Computed values

AlN(10-10), with one F on each top Al and one H on each top N, after adsorbing 2.2 HF per nm² (lateral cell area of 0.93 nm²) was studied in r2SCAN+rVV10 (remark: a rebuilt layer, which a real surface needn't reach), where its pre-modification mean Bader charge of surface Al that becomes bonded to 1 added F equals 2.51 e, its ⟨q_Bader⟩ after modification, surface Al coordinated by 1 added F equals 2.53 e, its average backbond length to N before the modification for surface Al bound to 1 of the added F (intact backbonds only) equals 1.882 angstrom and its mean interatomic distance along intact Al–N back bonds in the modified surface, for surface Al binding 1 added F equals 1.857 angstrom.